compound, symmetry, case, functional, remark, result
InGaN₂, "Cm, no. 8", "substitutional C impurity at the N site (site 6 of 6), 1 in 18", PET-OMat-S (machine-learned potential), -, substitution energy 2.75 eV
Cu, -, "(001) film, about 11 Å thick, with Ir for the outermost Cu", optB86b-vdW, -, work function 5.87 eV
SnSO₄, "Pnma, no. 62", "two-dimensional (2D) nanosheet, 2 layers", HSE06@PBE, -, ionization potential 8.84 eV
In₅Ga₃Al₂As₁₀, "Pm, no. 6", -, PBE, -, formation energy -0.30 eV per atom
TaNbO₅, "Pm, no. 6", "substitutional Zr impurity at the Ta site, 1 in 4", PET-OMAD-S (machine-learned potential), -, substitution energy 0.56 eV
GeSi₂, "C2/m, no. 12", "(100) surface plane, 11.7 Å film, hydrogen-capped", optB88-vdW, -, calculated smallest direct gap 1.115 eV
WMo₂, "Fmmm, no. 69", "(010) surface plane, 11.2 Å film", EAM (force field), -, surface energy 2.31 J/m²
Li2TaNbO6, C2, -, PBEsol, -, mean distance from Nb to its 6 nearest neighbours 1.987 Å; mean distance from Ta to its 6 nearest neighbours 1.988 Å
AgTaS3, Cmcm, "neutral Ta vacancy, 30-atom cell, from the pure elements", r2SCAN, doubtful: it includes the strain energy of another functional's geometry, formation energy 6.13 eV
TaP, "P6̄m2, no. 187", "(112̄0) surface plane, 6.6 Å film", WC, doubtful: it includes the strain energy of another functional's geometry, surface energy 2.84 J/m²
CdAs, "Pbca, no. 61", "(010) surface plane, 11.7 Å film", HSE06@PBE, -, electron affinity 3.94 eV
SnCuO₂, "P4mm, no. 99", "two-dimensional (2D) nanosheet, 4 layers", vdW-DF-cx, doubtful, density of states within about 0.2 eV of the Fermi level 0.475 states/eV per atom
MoRuNi, "C2/m, no. 12", "(001) surface plane, 12.0 Å film", PBEsol, -, work function 4.90 eV
Sc₃In₂GaN₆, "P2/m, no. 10", -, PBE, doubtful, hole mass (harmonic mean over directions) 0.559 m_e
1T-CoTe₂, -, -, r2SCAN, -, density of states within about 0.2 eV of the Fermi level 0.459 states/eV per atom; mean Fermi velocity 6.130 10⁵ m/s
InGaTe₂, -, two-dimensional (2D) nanosheet, PBE, -, electron affinity 3.85 eV